{"compound": "ZrHfN", "space_group": "Pm", "method": "PET-OMat-S (machine-learned potential)", "formation energy per atom [eV/atom]": -1.30}
{"compound": "Sn2Ge2Se3Te", "space_group": "P4/mmm", "method": "DFT (LDA)", "formation energy per atom [eV/atom]": -0.21}
{"compound": "GaInPAs", "space_group": "R3m", "method": "MACE-MPA-0 (machine-learned potential)", "formation energy per atom [eV/atom]": -0.30}
{"compound": "GaTaCGe", "space_group": "R3m", "method": "SevenNet-l3i5 (machine-learned potential)", "formation energy per atom [eV/atom]": 0.14}